{"compound": "Ba₃O₉Sc₂Zr", "space_group": "P-3m1", "system": "+4.5% (11-20) biaxial strain", "method": "DFT-PBEsol", "calculated E_g [eV]": 0.0}